zinc-blende Ge0.5Si0.5, Si-site Ba by HSE06 hybrid DFT -> shortest Ba–Ge bond length, q = 0 2.85 angstrom, displacement of Ba from the lattice site in charge state 0 1.27 angstrom, shortest Ba–Ge bond length, q = -1 3.02 angstrom, displacement of Ba from the lattice site in charge state -1 1.28 angstrom, shortest Ba–Ge bond length, q = -2 3.08 angstrom, displacement of Ba from the lattice site in charge state -2 1.29 angstrom